Simulation summary

Calculations on a neutral N vacancy (site 1 of 4) in α-Si3N4 (P31c) (28-atom cell) with PBEsol+D3 yield a cell spin magnetic moment of 1 Bohr magnetons and a highest spin magnetic moment among all atomic sites of 0.344 Bohr magnetons.